{"formula": "rhombohedral RbKO", "sg": "R-3m", "xc": "DD-r²SCANH with spin-orbit coupling", "bandgap difference (lowest direct − fundamental, DD-r2SCANH) [eV]": 0.28}
{"formula": "rhombohedral Ti3B4C", "sg": "R-3m", "xc": "DFT-PBE", "calculated band gap [eV]": 0.00}